KNaNb2O6 [R3], external pressure of 2 GPa; DFT (PBEsol) (remark: doubtful); hole effective mass (harmonic mean over directions) 1.794 m_0
GaN6Sc4Y [Cm]; DFT (PBEsol); hole effective mass (harmonic mean over directions) 0.570 m_0
ordered Ge0.1Si0.9 [R3m], under biaxial strain of +1.5% in the (0001) plane; GFN1-xTB (tight binding); hole effective mass (harmonic mean over directions) 0.304 m_0; strain energy per atom 5.355 meV atom⁻¹; average in-plane stress (tensile positive) 2.500 GPa
CaCsH3 [Pm-3m], under biaxial strain of +2% in the (111) plane; DFT (PBEsol); hole effective mass (harmonic mean over directions) 0.811 m_0; strain energy per atom 2.420 meV atom⁻¹; average in-plane stress (tensile positive) 1.093 GPa
CdZnSSe [Pmm2], +3.6% uniaxial strain along [010]; DFT (PBEsol); hole effective mass (harmonic mean over directions) 0.239 m_0; strain energy per atom 5.509 meV atom⁻¹; uniaxial stress (+ tensile, − compressive) 2.163 GPa
BiSbO4 [Cmmm], -0.8% biaxial strain in the (001) plane; DFT-LDA; hole effective mass (harmonic mean over directions) 0.677 m_0; strain energy per atom 1.443 meV atom⁻¹; average in-plane stress (tensile positive) -2.046 GPa
Br4CdPb, two-dimensional crystal, under an in-plane biaxial strain of +0.5%; GLLB-SC; hole effective mass (harmonic mean over directions) 1.236 m_0
ordered Mg0.5Zn0.5Se [P3m1], +1.5% [11-20] uniaxial strain; DFT (PBE); hole effective mass (harmonic mean over directions) 0.346 m_0; strain energy per atom 0.912 meV atom⁻¹; uniaxial stress (+ tensile, − compressive) 0.800 GPa
MgZnSc4Se8 [F-43m]; DFT (PBEsol); hole effective mass (harmonic mean over directions) 0.329 m_0
BrI2Tl3 [P-6m2]; DFT (PBEsol); hole effective mass (harmonic mean over directions) 0.288 m_0
ordered Sc0.625In0.375N [Pmm2], +1.6% [010] uniaxial strain; PW91 (remark: doubtful); hole effective mass (harmonic mean over directions) 0.424 m_0
GeO6Sc2Ti [R3]; r2SCAN meta-GGA (remark: doubtful); hole effective mass (harmonic mean over directions) 5.046 m_0
AlGa2InO6 [R3], [1-100] axis strained by +1%, remaining dimensions unchanged; r2SCAN meta-GGA (remark: doubtful); hole effective mass (harmonic mean over directions) 1.654 m_0
cubic BaTiO3 [Pm-3m], -3.6% uniaxial strain along [110]; r2SCAN meta-GGA (remark: doubtful); hole effective mass (harmonic mean over directions) 0.601 m_0
BrClO5Pb3W [Cmcm], -3% (010) biaxial strain, out-of-plane dimension fixed; r2SCAN meta-GGA; hole effective mass (harmonic mean over directions) 0.748 m_0; average in-plane stress (tensile positive) -5.204 GPa
Na3NbO8 [I-42m]; DFT (PBE) (remark: doubtful); hole effective mass (harmonic mean over directions) 5.683 m_0